{"compound": "Al3GaIn2P6", "space_group": "Pm", "system": "Sn substituting for In (Sn_In) (site 2 of 2), 1 out of 4", "method": "PET-OMat-S (machine-learned potential)", "substitution energy [eV]": 0.68}
{"compound": "InCdRbI5Br", "space_group": "P1", "method": "HSE06", "V/N [Å³ per atom]": 44.9}
{"compound": "InGa2As2Sb", "space_group": "Imm2", "system": "(100) surface, 6.3 Å film", "method": "HSE06", "ionization potential [eV]": 5.14}
{"compound": "ZrS2I2", "space_group": "C2/m", "system": "2D slab, 1 monolayer", "method": "MACE-MPA-0+D3(BJ) (machine-learned potential)", "E_form [eV atom⁻¹]": -1.13}
{"compound": "NbZrCAs", "space_group": "P-3m1", "system": "neutral antisite As on the C sublattice (As_C) (next to 6 Zr), 32 atoms/cell", "method": "r2SCAN", "mean radial displacement of the defect's first coordination shell (positive outward) [angstrom]": 0.168, "maximum displacement of a host atom from its unrelaxed position [angstrom]": 0.168}
{"compound": "Mo4Ge3Si5", "space_group": "P4mm", "method": "HSE06", "DOS within ~0.4 eV of E_F [states/eV per atom]": 0.071}
{"compound": "Mg4IrCu2", "system": "(0001) film, about 14 Å thick (on the ordered crystal's own axes)", "method": "optB88-vdW", "work function [eV]": 3.36}
{"compound": "2H-germanium", "method": "r2SCAN", "theoretical highest occupied to lowest unoccupied eigenvalue gap [eV]": 0.071}
{"compound": "SbP (antimony phosphide)", "space_group": "P-1", "system": "2D slab, thickness of 4 layers", "method": "HISS+SOC", "DOS within ~0.2 eV of E_F [states/eV per atom]": 0.118}
{"compound": "Al2Sc6O(111) surface", "space_group": "Fm-3m", "system": "thickness t = 5.1 Å", "method": "PBEsol", "theoretical VBM–CBM gap [eV]": 0.00}
{"compound": "Ba2N2At", "space_group": "P-1", "system": "Ca substituting for Ba (Ca_Ba), 1 out of 12", "method": "PBEsol", "substitution energy [eV]": 0.47}
{"compound": "Al3CuZr3Ge2", "space_group": "P-62m", "system": "Si substituting for Ge (Si_Ge), 1 out of 6", "method": "HSE06", "substitution energy [eV]": -0.14}
{"compound": "D019 YMg3", "system": "Al substituting for Mg (Al_Mg), 1 out of 18", "method": "r2SCAN", "substitution energy [eV]": -0.50}
{"compound": "HfNiAs2", "space_group": "Pnma", "method": "SevenNet-0 (machine-learned potential)", "bulk modulus [GPa]": 118}
{"compound": "SnCaBa(001) surface", "space_group": "Pnma", "system": "thickness t = 9.6 Å", "method": "HSE03", "ionization potential [eV]": 2.47}
{"compound": "Bi4Li3La3", "space_group": "I-43d", "method": "PBEsol", "a [angstrom]": 10.09, "density [g/cm^3]": 8.237, "mean nearest-neighbour distance [angstrom]": 2.886, "mean nearest-neighbour (NN) distance of bismuth for a coordination number of 3 [angstrom]": 2.800}